Calculated properties

With PBEsol, we obtain for polar orthorhombic (Pca21) ZrO2 with Ga on 9.38% of the cation sites and V on 9.38% of the cation sites (stress-free, one quasi-random Zr26Ga3V3O64 cell, single domain, axis 1 the long one and 3 along the polarization as counted from fluorite) (remark: not checked against measurements) a piezoelectric constant e33 of -0.97 C/m², a piezoelectric constant e31 of -2.10 C/m², a piezoelectric constant e32 of -1.80 C/m², a piezoelectric constant e15 of -0.39 C/m² and a piezoelectric constant e24 of 0.89 C/m².

With PBEsol, we obtain for (Be, Hf)-codoped w-GaN with Be on 4.17% and Hf on 4.17% of cation sites (zero stress, single Ga44Be2Hf2N48 SQS, monodomain state) (remark: not checked against measurements) a piezoelectric constant e33 of 0.80 C/m², a piezoelectric constant e31 of -0.41 C/m², a piezoelectric constant e15 of -0.27 C/m² and a piezoelectric constant e31,f of a clamped film of -0.63 C/m².

Calculations on (Sr, Si)-codoped w-GaN with Sr on 25% and Si on 25% of cation sites (zero stress, single Ga24Sr12Si12N48 SQS, monodomain state) with PBEsol (remark: not checked against measurements; functionals disagree widely) yield a piezoelectric constant e33 of 0.59 C/m².

With r²SCAN, we obtain for Hf0.5Zr0.5O2 (polar orthorhombic Pca2₁) doped with Ba on 6.25% of the cation sublattice and charge-balanced by vacancies on 3.12% of O sites (film orientation (111), biaxial strain 0%, alloy model: one Hf15Zr15Ba2O62 SQS, domain state: single, tensor axes: 1 = long axis, 3 = P direction from the fluorite reference) (remark: not checked against measurements) a piezoelectric constant e33 of -1.41 C/m², a piezoelectric constant e31 of -1.79 C/m², a piezoelectric constant e32 of -2.01 C/m², a piezoelectric constant e15 of -0.40 C/m² and a piezoelectric constant e24 of 0.48 C/m².